fluorinated α-Al2O3 (0001) surface with an F coverage of 10.2 nm⁻², reaction Al(CH3COO)* + F* + CH3COOH(g) → Al(CH3COO)2* + HF(g) at a top Al atom (originally bonded to 3 F and 3 O), surface: rebuilt, cell area: 1.37 nm² by RPBE//r²SCAN+rVV10 (remark: not checked against measurements; the surface has many rebuilt forms, and lower ones may exist) → reaction energy for uptake of the ligand 0.11 eV
amorphous In-Zn oxide (In:Zn = 5:1), O atom (neighbours In at 2.14 Å (which has 6 O), In at 2.17 Å (5 O), In at 2.20 Å (6 O), In at 2.46 Å (6 O); 3.7 Å from the defect) at an O vacancy holding one H (charge -1; as H on metal; the missing O was bonded to 3 In; nearest metals In at 1.7 Å, In at 2.0 Å, In at 2.3 Å, In at 2.9 Å and Zn at 3.4 Å) by LAK on r²SCAN geometries (remark: such values missed their lab check; a learned potential made the glass; the structure isn't a minimum in HSE06; it may ionize in a larger cell; metals trap two of the electrons, and in HSE06 such forms are almost never as stable as charge +1) → ¹⁷O quadrupolar coupling constant C_Q 2.45 MHz, asymmetry parameter of the nuclear quadrupole interaction 0.50
hydroxylated monoclinic ZrO2(-111), with 4.5 bridging OH per nm², reaction O-H* + Ta(NMe2)5 → O-Ta(NMe2)4* + HNMe2 (first ligand exchange), 1.33 nm² supercell by transition-state theory on rev-vdW-DF2//r²SCAN+rVV10 (remark: r2SCAN+rVV10 missed its lab check on barriers) → log10 of the rate constant (s⁻¹) for reaction from the adsorbed state at 100 °C 10.0, log10 of the rate constant (s⁻¹) for reaction from the adsorbed state at 200 °C 10.5, log10 of the rate constant (s⁻¹) for reaction from the adsorbed state at 300 °C 10.9, log10 of the rate constant (s⁻¹) for reaction from the adsorbed state at 400 °C 11.1
non-crystalline In–Ga–Zn oxide with [In]:[Ga]:[Zn] = 3:1:1, O atom (bonded to 3 In and 1 Ga; 3.40 Å from the defect) at an O vacancy with one H 3.4 Å away (charge -1; as H on metal; the missing O was bonded to 2 In, 1 Ga and 1 Zn; the metals nearest to the vacant site are In at 1.9 Å, In at 1.9 Å, In at 2.5 Å, Zn at 2.5 Å and Ga at 3.3 Å) by LAK on r²SCAN geometries (remark: such values missed their lab check; a learned potential made the glass; metals trap two of the electrons, and in HSE06 such forms are almost never as stable as charge +1) → ¹⁷O quadrupolar coupling constant C_Q 2.78 MHz